Computed values

Within SevenNet-l3i5 (machine-learned potential), Mn3CuAl4 (Pmmm) is found to have an atomic volume of 13 Å³/atom.